DFT results

Within PBEsol, hexagonal Zr-Ti-Ir compound Zr₃Ti₂Ir₃ in P6₃/mcm, no. 193 is found to have a volume of 17.4 Å³/atom.
tetragonal Be₂PoTe in I4̄2d, no. 122 was studied in HSE06, where its volume equals 23.6 Å³/atom.
Within r2SCAN, cubic KSrGeNbO₆ in F4̄3m, no. 216 is found to have a volume of 11.8 Å³/atom.
orthorhombic K₃Se₃Cl in Amm2, no. 38 was studied in r2SCAN+rVV10, where its volume equals 31.3 Å³/atom.